DFT results

Calculations on a neutral tin vacancy (6-fold site) in LaIr$_{6}$Sn$_{4}$ (P-6m2) (33-atom cell, chemical potentials of the pure elements) with hybrid DFT (HSE06) (remark: doubtful: it includes the strain energy of another functional's geometry) yield a defect formation enthalpy ΔH$_{f}$ of 4.07 eV.

Calculations on the (001) face of RbCu$_{2}$I$_{3}$ (Pnma) (t$_{film}$ = 16.6 Å) with HSE12s yield a CBM depth below vacuum of 2.52 eV.